Calculated properties

When Al on Ga's site next to interstitial N in wurtzite GaN in P63mc (charge 0, spin 1/2, about C1 symmetry, nucleus: Ga with 4 N at 1.91 to 1.96 Å, 4.42 Å from the atom with the most spin) is calculated with PBEsol on HSE06 geometries (remark: the isotropic part lacks core polarization), the Fermi contact term for ⁶⁹Ga is 18.7 MHz and the ⁶⁹Ga anisotropic hyperfine parameter b (A∥ = a + 2b) is 1.78 MHz.

We ran hybrid DFT (HSE06) on V_O–N_O in monoclinic InGaZnO4 (indium gallium zinc oxide) in P2/m, #10 (Ga and Zn ordered in rows, charge 0, spin 1/2, on the O site with 2 Ga and 2 Zn at a mean 1.99 Å and the O site with 2 Ga and 2 Zn at a mean 2.03 Å, about C1 symmetry, nucleus: Ga with 4 O at 1.90 to 2.07 Å, with the most spin) (remark: this charge is never the stable one; the isotropic part lacks core polarization) and found that its Fermi contact term for ⁶⁹Ga is 1528 MHz and its ⁶⁹Ga anisotropic hyperfine parameter b (A∥ = a + 2b) is 48.7 MHz.

We ran r2SCAN on HSE06 geometries on N_O in β-gallium sesquioxide in C2/m, #12 (charge +2, spin 1/2, on the O site with 3 Ga at a mean 1.91 Å, about C1 symmetry, nucleus: Ga with 4 O at 1.79 to 1.96 Å, 2.8 Å from the atom with the most spin) (remark: the isotropic part lacks core polarization; in a test radical the isotropic part was over 25% off the all-electron value) and found that its Fermi contact term for ⁶⁹Ga is -16.3 MHz and its ⁶⁹Ga anisotropic hyperfine parameter b (A∥ = a + 2b) is 1.09 MHz.

When a vacancy of Ga in zinc-blende GaAs in F-43m (charge -2, spin 1/2, about C3v symmetry, nucleus: Ga with 4 As at 2.45 to 2.46 Å, 6.21 Å from the atom with the most spin, mean of 3 alike) is calculated with DD-PBE0 on HSE06 geometries (remark: sensitive to the k-mesh; the isotropic part lacks core polarization), the Fermi contact term for ⁶⁹Ga is 3.78 MHz and the ⁶⁹Ga anisotropic hyperfine parameter b (A∥ = a + 2b) is 2.60 MHz.

When Ga_Sn in rutile tin(IV) oxide (charge 0, spin 1/2, about C2v symmetry, nucleus: Ga with 6 O at 1.90 to 2.20 Å, part of the defect, 2.2 Å from the atom with the most spin) is calculated with PBEsol on HSE06 geometries (remark: the isotropic part lacks core polarization), the Fermi contact term for ⁶⁹Ga is -34.4 MHz and the ⁶⁹Ga anisotropic hyperfine parameter b (A∥ = a + 2b) is 0.22 MHz.

We ran PBEsol on HSE06 geometries on V_Ga in cubic gallium monophosphide (charge -2, spin 1/2, about C3v symmetry, nucleus: Ga with 4 P at 2.36 to 2.37 Å, 4.5 Å from the atom with the most spin, mean of 3 alike) (remark: the isotropic part lacks core polarization) and found that its Fermi contact term for ⁶⁹Ga is -8.18 MHz and its ⁶⁹Ga anisotropic hyperfine parameter b (A∥ = a + 2b) is -0.25 MHz.